At the r2SCAN+SOC level, Zn substituting for W in monoclinic tungsten diarsenide (C2/m) (1 of 12 replaced) shows a density of states within about 0.4 eV of the Fermi level of 0.369 states/eV per atom. According to DFT-r2SCAN, a neutral missing Pd atom in cubic TiPdNiGa (F$\bar{4}$3m) (32-atom supercell, referenced to the pure elements) has a formation energy of 1.07 eV. At the DFT-r2SCAN level, the rhombohedral Zr$_6$Fe$_7$(10$\bar{1}$1) surface (R$\bar{3}$m) (12.7 Å thin film) shows a density of states within about 0.2 eV of the Fermi level of 0.863 states/eV per atom, a spin polarisation near the Fermi level of -14.67 % and a largest spin moment on one atom of 2.657 μB. At the EAM (force field) level, monoclinic Co$_2$Pt$_6$Cu$_5$Ni$_3$ (C2) shows a bulk modulus of 190 GPa. At the DFT-r2SCAN level, Ta substituting for Ti (next to 6 Ge, 4 Si, 2 Ti and 2 W) in Ti3WGe4Si4 (P2) (1 in 6) shows a density of states within about 0.4 eV of the Fermi level of 0.374 states/eV per atom. At the DFT-r2SCAN level, the hexagonal MgAl$_2$B$_6$(10$\bar{1}$0) surface (P6/mmm) (9.1 Å thin film) shows a surface energy of 2.83 J/m2. According to AM05, orthorhombic Mn$_2$Co$_3$PtNi$_2$ (Cmmm) (remark: doubtful: it includes the strain energy of another functional's geometry) has a formation energy of 0.02 eV/atom. According to PBEsol+D3, a neutral H interstitial defect in trigonal Ba$_2$Sr$_7$ (P$\bar{3}$1m) (Ba-rich environment, 27 atoms per supercell) (remark: doubtful: it includes the strain energy of another functional's geometry) has a formation energy of -1.12 eV. According to MACE-MPA-0 (machine-learned potential), monoclinic KTlO (C2/m) has a formation energy of -1.06 eV/atom. According to DFT-PBEsol, orthorhombic Cd$_4$Se$_3$S (Amm2) has an energy of mixing from CdSe and CdS in the P42/mnm structure of 4.407 meV/atom. At the DFT-HSE06 level, triclinic In$_3$GaP$_2$Sb$_2$ (P1) shows a theoretical widest gap near the Fermi level of 0.243 eV and a theoretical gap between filled and empty levels of 0.243 eV. At the DFT-r2SCAN level, a neutral missing Fe atom (site 2 of 2) in trigonal Ba$_2$LaFe$_3$O$_9$ (P$\bar{3}$m1) (45 atoms/cell) shows a density of states within about 0.4 eV of the Fermi level of 0.106 states/eV per atom, a spin polarisation near the Fermi level of 36.29 %, a net spin moment of the cell of 31 μB and a largest spin moment on one atom of 3.357 μB. According to WC, InNiSn (F-43m) has a density of states within about 0.4 eV of the Fermi level of 0.397 states/eV per atom. At the r2SCAN+D3(BJ) level, Bi substituting for Te (site 1 of 5) in trigonal Hf$_3$ZrSe$_3$Te$_5$ (P3m1) (1 of 20 replaced) shows a lattice constant a of 3.884 Å, a lattice constant c of 26.41 Å, a mean distance from the doped site to its 3 nearest neighbours of 3.065 Å and a change in volume per atom of -0.149 %. According to DFT (LDA), monoclinic Sn$_{12}$GaGe$_{17}$C$_6$ (Cm) has a density of states within about 0.4 eV of the Fermi level of 0.105 states/eV per atom. At the MACE-MPA-0 (machine-learned potential) level, a neutral Sn-on-Sr antisite in tetragonal Sr$_3$Ir$_4$Sn$_4$ (I$\bar{4}$2m) (33-atom supercell, referenced to the pure elements) shows a formation energy of 1.80 eV.